Relaxed structures from a DFT study of Mo vacancy in MoSi2 (I4/mmm)

They can include metastable forms and reference structures, such as a clean host or a free molecule. Learned potentials proposed many of the starting structures, and made any amorphous part.

A periodic cell (Mo99Si200), relaxed in r2SCAN:
299
Lattice="0 0 15.6363 0 -16.0089 0 16.0089 0 0" pbc="T T T"
Mo 12.805 -16.003 0.009
Mo 6.365 -12.808 0.001
Mo 9.593 -12.806 -0.001
Mo 3.197 -9.603 0.009
Mo 6.394 -9.608 0.004
Mo 9.594 -9.606 0.003
Mo -0.001 -6.391 -0.001
Mo 3.204 -6.401 0.001
Mo 6.406 -6.405 0.001
Mo 9.606 -6.404 0.002
Mo 12.808 -6.391 0.003
Mo 0.002 -3.162 0.001
Mo 6.413 -3.211 0
Mo 9.607 -3.204 0.001
Mo 12.81 -3.192 0.004
Mo 9.603 -0.001 0.001
Si 1.907 -14.714 1.256
Si 4.822 -14.406 1.3
Si 7.998 -14.407 1.289
Si 11.181 -14.407 1.299
Si 14.276 -14.34 1.339
Si 14.613 -11.411 1.283
Si 4.769 -11.212 1.31
Si 7.997 -11.2 1.29
Si 11.211 -11.192 1.292
Si 1.534 -11.073 1.339
Si 1.6 -7.979 1.299
Si 4.807 -7.997 1.294
Si 8.004 -8.007 1.291
Si 11.204 -8.002 1.294
Si 14.394 -8.008 1.292
Si 1.601 -4.796 1.289
Si 4.81 -4.808 1.29
Si 8.013 -4.811 1.291
Si 11.209 -4.802 1.291
Si 14.403 -4.795 1.29
Si 1.6 -1.619 1.301
Si 4.825 -1.623 1.297
Si 8.011 -1.608 1.29
Si 11.2 -1.605 1.294
Si 14.414 -1.567 1.31
Mo 0.42 -13.227 2.144
Si 12.801 -16.004 2.628
Si 6.392 -12.794 2.626
Si 9.6 -12.803 2.625
Si 12.802 -12.784 2.623
Si 3.198 -9.599 2.628
Si 6.397 -9.606 2.626
Si 9.607 -9.607 2.623
Si 12.845 -9.643 2.604
Si 15.986 -9.6 2.623
Si 3.203 -6.398 2.626
Si 6.407 -6.406 2.626
Si 9.61 -6.408 2.625
Si 12.809 -6.405 2.623
Si 16.005 -6.397 2.625
Si 3.214 -3.21 2.62
Si 6.412 -3.21 2.628
Si 9.608 -3.205 2.626
Si 12.809 -3.195 2.626
Si 15.996 -3.189 2.626
Si 6.412 -0.012 2.62
Si 9.601 -0.001 2.626
Si 0.039 -15.925 2.693
Si 3.119 -12.846 2.693
Si 3.254 -0.051 2.703
Mo 4.795 -14.409 3.91
Mo 7.982 -14.407 3.909
Mo 11.192 -14.41 3.916
Mo 14.348 -14.432 3.943
Mo 4.804 -11.204 3.91
Mo 8.003 -11.208 3.909
Mo 11.204 -11.207 3.912
Mo 14.428 -11.226 3.874
Mo 1.626 -11.146 3.943
Mo 1.603 -7.989 3.916
Mo 4.803 -7.998 3.913
Mo 8.005 -8.006 3.911
Mo 11.213 -8.011 3.907
Mo 14.409 -8.001 3.912
Mo 1.601 -4.78 3.909
Mo 4.805 -4.804 3.912
Mo 8.008 -4.806 3.912
Mo 11.209 -4.803 3.911
Mo 14.41 -4.801 3.909
Mo 1.603 -1.593 3.91
Mo 4.816 -1.614 3.914
Mo 8.006 -1.603 3.912
Mo 11.2 -1.601 3.913
Mo 14.406 -1.602 3.91
Si 0.081 -12.887 5.008
Si 0.025 -15.97 5.183
Si 3.151 -15.957 5.18
Si 9.604 -16.007 5.2
Si 3.163 -12.832 5.183
Si 6.4 -12.797 5.204
Si 9.604 -12.804 5.199
Si 12.816 -12.804 5.2
Si 3.203 -9.606 5.207
Si 6.398 -9.607 5.197
Si 9.609 -9.606 5.197
Si 12.827 -9.625 5.184
Si 16.006 -9.614 5.2
Si 3.2 -6.402 5.2
Si 6.406 -6.407 5.199
Si 9.613 -6.411 5.196
Si 12.808 -6.407 5.197
Si 16.007 -6.402 5.199
Si 3.209 -3.203 5.205
Si 6.413 -3.211 5.204
Si 9.609 -3.204 5.199
Si 12.81 -3.196 5.197
Si 16 -3.198 5.204
Si 6.405 -0.007 5.205
Si 12.809 0 5.207
Si 1.578 -14.385 6.523
Si 4.804 -14.406 6.525
Si 8.003 -14.406 6.53
Si 11.208 -14.406 6.532
Si 14.413 -14.392 6.516
Si 1.586 -11.211 6.516
Si 4.786 -11.214 6.525
Si 8.005 -11.203 6.529
Si 11.212 -11.206 6.527
Si 14.444 -11.241 6.497
Si 1.599 -8.006 6.532
Si 4.803 -8.003 6.53
Si 8.007 -8.007 6.529
Si 11.215 -8.012 6.526
Si 14.408 -8.01 6.527
Si 1.599 -4.8 6.53
Si 4.806 -4.805 6.53
Si 8.011 -4.808 6.53
Si 11.21 -4.805 6.529
Si 14.405 -4.803 6.529
Si 1.599 -1.602 6.525
Si 4.791 -1.589 6.522
Si 8.007 -1.603 6.53
Si 11.206 -1.6 6.53
Si 14.417 -1.584 6.525
Mo 0.004 -16.005 7.817
Mo 3.197 -16.003 7.807
Mo 0.003 -12.809 7.82
Mo 3.198 -12.81 7.817
Mo 6.401 -12.805 7.821
Mo 9.604 -12.806 7.82
Mo 12.807 -12.804 7.827
Mo 3.204 -9.602 7.828
Mo 6.402 -9.607 7.818
Mo 9.606 -9.606 7.819
Mo 12.814 -9.611 7.815
Mo 16.007 -9.605 7.827
Mo -0.001 -6.401 7.82
Mo 3.201 -6.401 7.82
Mo 6.406 -6.405 7.819
Mo 9.609 -6.407 7.818
Mo 12.809 -6.404 7.819
Mo -0.001 -3.199 7.821
Mo 3.203 -3.201 7.819
Mo 6.406 -3.204 7.817
Mo 9.607 -3.204 7.819
Mo 12.809 -3.2 7.818
Mo 6.403 0 7.819
Mo 9.604 0.001 7.82
Mo 12.804 -0.002 7.828
Si 1.603 -14.409 9.093
Si 4.809 -14.408 9.103
Si 8.005 -14.406 9.106
Si 11.206 -14.405 9.106
Si 14.399 -14.409 9.105
Si 1.602 -11.197 9.105
Si 4.802 -11.203 9.105
Si 8.004 -11.204 9.106
Si 11.209 -11.205 9.105
Si 14.408 -11.206 9.103
Si 1.599 -8.004 9.106
Si 4.802 -8.005 9.106
Si 8.006 -8.006 9.105
Si 11.212 -8.009 9.103
Si 14.408 -8.006 9.105
Si 1.6 -4.803 9.106
Si 4.805 -4.805 9.104
Si 8.009 -4.807 9.104
Si 11.209 -4.804 9.105
Si 14.407 -4.801 9.106
Si 1.601 -1.606 9.103
Si 4.806 -1.603 9.097
Si 8.007 -1.603 9.104
Si 11.208 -1.6 9.106
Si 14.406 -1.6 9.105
Si 0.002 -12.808 10.414
Si 3.207 -12.804 10.434
Si 6.405 -12.804 10.437
Si 9.604 -12.804 10.438
Si 12.804 -12.803 10.442
Si 3.202 -9.601 10.438
Si 6.404 -9.603 10.439
Si 9.606 -9.604 10.437
Si 12.807 -9.605 10.44
Si 16.006 -9.601 10.442
Si 3.202 -6.403 10.437
Si 6.407 -6.406 10.437
Si 9.61 -6.407 10.437
Si 12.807 -6.404 10.437
Si 16.006 -6.401 10.438
Si 3.206 -3.207 10.433
Si 6.413 -3.211 10.431
Si 9.609 -3.205 10.437
Si 12.806 -3.202 10.439
Si 16.006 -3.203 10.437
Si 3.208 -0.006 10.421
Si 6.41 -0.003 10.433
Si 9.605 0 10.437
Si 12.804 0 10.438
Si 16.006 -0.004 10.434
Mo 1.616 -14.422 11.722
Mo 4.806 -14.41 11.723
Mo 8.002 -14.407 11.729
Mo 11.203 -14.409 11.727
Mo 14.409 -14.402 11.746
Mo 1.595 -11.207 11.746
Mo 4.798 -11.205 11.732
Mo 8 -11.206 11.729
Mo 11.203 -11.203 11.724
Mo 1.602 -8.001 11.727
Mo 4.803 -8.004 11.729
Mo 8.004 -8.005 11.728
Mo 11.206 -8.003 11.727
Mo 14.406 -8.001 11.724
Mo 1.601 -4.799 11.729
Mo 4.807 -4.806 11.725
Mo 8.009 -4.807 11.725
Mo 11.208 -4.801 11.728
Mo 14.408 -4.797 11.729
Mo 1.604 -1.603 11.723
Mo 4.817 -1.615 11.713
Mo 8.008 -1.604 11.725
Mo 11.207 -1.6 11.729
Mo 14.408 -1.595 11.732
Mo 14.415 -11.212 11.759
Si 0.007 -12.814 12.939
Si 3.22 -12.8 13.012
Si 6.405 -12.803 13.014
Si 9.601 -12.802 13.015
Si 12.784 -12.796 13.024
Si 3.21 -9.589 13.014
Si 6.402 -9.603 13.019
Si 9.601 -9.6 13.017
Si 12.8 -9.598 13.019
Si 15.999 -9.582 13.025
Si 3.205 -6.399 13.014
Si 6.408 -6.406 13.015
Si 9.609 -6.407 13.018
Si 12.802 -6.398 13.017
Si 16.005 -6.399 13.015
Si 3.209 -3.213 13.008
Si 6.42 -3.217 13.008
Si 9.608 -3.206 13.015
Si 12.806 -3.2 13.019
Si 16.005 -3.203 13.014
Si 3.252 -0.05 12.977
Si 6.415 -0.007 13.008
Si 9.602 -0.003 13.014
Si 12.791 -0.007 13.014
Si 16.003 -0.017 13.012
Si 1.74 -14.547 14.256
Si 4.822 -14.416 14.334
Si 8.002 -14.409 14.349
Si 11.185 -14.41 14.344
Si 14.322 -14.433 14.347
Si 11.189 -11.186 14.346
Si 1.627 -11.119 14.346
Si 1.604 -7.983 14.344
Si 14.388 -7.987 14.346
Si 1.602 -4.8 14.349
Si 4.81 -4.809 14.348
Si 8.011 -4.809 14.35
Si 1.609 -1.62 14.334
Si 4.85 -1.648 14.326
Si 8.011 -1.608 14.348
Si 4.789 -11.2 14.358
Si 7.997 -11.202 14.352
Si 14.364 -11.162 14.405
Si 4.807 -7.998 14.354
Si 8.004 -8.005 14.353
Si 11.213 -8.011 14.357
Si 11.208 -4.801 14.353
Si 14.404 -4.795 14.352
Si 11.201 -1.604 14.354
Si 14.403 -1.587 14.358
Si 0.237 -13.042 15.395
Mo 0.013 -15.943 15.633
Mo 3.137 -12.819 15.633
Mo 12.754 -12.803 15.62
Mo 12.787 -9.585 15.626
Mo 16.006 -9.552 15.62
Mo 3.209 -3.206 15.632
Mo 3.268 -0.066 15.588
Mo 6.409 -0.006 15.632
